{"formula": "NaLiNb2O6", "sg": "R3", "xc": "rSCAN", "remark": "doubtful: it includes the strain energy of another functional's geometry", "E_mix (ref. LiNbO₃ and NaNbO₃, both R3c) [meV per atom]": 16.05}
{"formula": "NaLi3Nb4O12", "sg": "R3", "xc": "rSCAN", "remark": "doubtful: it includes the strain energy of another functional's geometry", "E_mix (ref. LiNbO₃ and NaNbO₃, both R3c) [meV per atom]": 14.18}